Task: estimate the r²SCAN result for ZnMn₄N₃ (P6₃/mmc) (remark: doubtful: it includes the strain energy of another functional's geometry).
Answer: energy of formation -0.34 eV/atom

Q: What does DFT-LDA give for ZrS₂I₂ (P1̄) (remark: doubtful: it includes the strain energy of another functional's geometry)?
A: The energy of formation is -1.31 eV/atom.